Calculated properties

Task: estimate the HSEsol result for Fe1 Mn1 S3 (010) [P21/m] (film thickness 6.5 Å) (remark: doubtful: this k-mesh is coarse for a metal).
Answer: electron work function 5.7 eV

Task: estimate the hybrid DFT (HSE06) result for a (110) film of Hf5In3 (about 11 Å thick ({100} on the underlying cubic axes), with Ga for the outermost In).
Answer: electron work function 3.8 eV

Task: estimate the DFT (r2SCAN) result for Hf1 Ni1 Si3 (100) [Cmmm] (film thickness 7.7 Å).
Answer: electron work function 4.6 eV

Q: What does HISS+SOC give for the (11-20) surface of SrZnGa [P63/mmc] (4.5 Å film) (remark: doubtful)?
A: The electron work function is 3.1 eV.

Q: What does DFT (r2SCAN) give for Pt8 Ta1 (110) [I4/mmm] (film thickness 17.7 Å)?
A: The electron work function is 5.4 eV.

Q: What does rev-vdW-DF2 give for the (110) surface of LiNbOsSn [F-43m] (8.9 Å film)?
A: The electron work function is 4.2 eV.

Task: estimate the WC result for a thin film exposing the (10-10) face of Ga1 Pt2 Y1 (approximately 11 Å thick, indexed in the ordered unit cell, with Pd on the outermost Pt sites).
Answer: electron work function 3.2 eV

Q: What does DFT (r2SCAN) give for La1 Rh1 Si1 (001) [P213] (film thickness 6.3 Å)?
A: The electron work function is 3.3 eV.

Q: What does DFT (r2SCAN) give for a thin film exposing the (111) face of Cl6 K2 Tc1 (thickness t ≈ 11 Å)?
A: The electron work function is 5.4 eV.

Q: What does r²SCAN+SOC give for B1 Pt1 V1 (001) [Cmcm] (film thickness 7.3 Å)?
A: The electron work function is 4.5 eV.

Task: estimate the hybrid DFT (HSE06) result for the (101) surface of Sc3Pd2 [P4/mmm] (12.8 Å film).
Answer: electron work function 3.7 eV

Task: estimate the mBEEF result for a thin film exposing the (001) face of Cr1 Hf1 P1 (approx. thickness 8 Å, Fe instead of the outermost Hf) (remark: doubtful).
Answer: electron work function 4.6 eV

Task: estimate the DFT (r2SCAN) result for the (110) surface of ScPdIn2 [C2/m] (4.5 Å film).
Answer: electron work function 4.0 eV

Task: estimate the DFT (r2SCAN) result for Pd11 V1 (010) [Cmmm] (film thickness 5.8 Å).
Answer: electron work function 4.9 eV

Q: What does DFT (PBEsol) give for a (11-20) film of IrCu3Al6 (about 8 Å thick, with Ti for the outermost Al)?
A: The electron work function is 4.0 eV.

Task: estimate the DFT (r2SCAN) result for a V_Ga^× center (next to 1 In and 3 Te) in a sheet of Ga1 In2 Se2 Te1 (supercell of 36 atoms) (remark: doubtful).
Answer: electron work function 5.6 eV

Task: estimate the hybrid DFT (HSE06) result for Al3 Zn4 (0001) [P63/m] (film thickness 9.2 Å).
Answer: electron work function 3.8 eV

Task: estimate the TM result for Ba1 In1 Pd1 (110) [P213] (film thickness 10.1 Å).
Answer: electron work function 2.5 eV

Q: What does r²SCAN+D3(BJ) give for Cu6 Zn1 (10-11) [R-3] (film thickness 4.2 Å)?
A: The electron work function is 4.2 eV.

Q: What does hybrid DFT (HSE06) give for Mo1 Pd3 (11-20) [R-3m] (film thickness 4.1 Å)?
A: The electron work function is 4.5 eV.

Q: What does DFT (r2SCAN) give for Pt5 Ta1 (110) [C2/m] (film thickness 14.1 Å)?
A: The electron work function is 5.3 eV.

Q: What does MVS give for Sb1 Si1 V1 (100) [P4/nmm] (film thickness 7.0 Å)?
A: The electron work function is 4.5 eV.

Q: What does DFT (r2SCAN) give for Ge3 Ru1 Sr1 (100) [I4mm] (film thickness 13.3 Å)?
A: The electron work function is 3.8 eV.

Task: estimate the DFT (PBEsol) result for Pt1 Ru2 Ti3 (101) [P4/mmm] (film thickness 8.8 Å).
Answer: electron work function 3.8 eV

Task: estimate the DFT (r2SCAN) result for a thin film exposing the (001) face of Se4 Zr3 (thickness t ≈ 12 Å).
Answer: electron work function 4.8 eV

Task: estimate the hybrid DFT (HSE06) result for Au1 La2 (001) [Pnma] (film thickness 14.1 Å).
Answer: electron work function 2.5 eV

Q: What does DFT (PBEsol) give for a thin film exposing the (10-10) face of Al3 Nb2 Ru1 (approximately 13 Å thick, indexed in the ordered unit cell, with Ti on the outermost Al sites)?
A: The electron work function is 3.9 eV.

Task: estimate the DFT (r2SCAN) result for Mo5 Nb1 Ta2 (100) [I4/mmm] (film thickness 9.0 Å).
Answer: electron work function 4.5 eV

Q: What does HISS give for La1 Nb1 O1 P1 (100) [P4/nmm] (film thickness 10.0 Å)?
A: The electron work function is 3.5 eV.

Task: estimate the DFT (r2SCAN) result for Ir7 Rh2 (10-10) [P-31m] (film thickness 8.1 Å).
Answer: electron work function 4.8 eV

Q: What does DFT (r2SCAN) give for the (110) surface of MgAu8Al2 [C2/m] (7.7 Å film)?
A: The electron work function is 4.9 eV.

Q: What does DFT (PBEsol) give for Ir2 Sc4 Si1 (11-20) [R-3m] (film thickness 11.3 Å)?
A: The electron work function is 3.6 eV.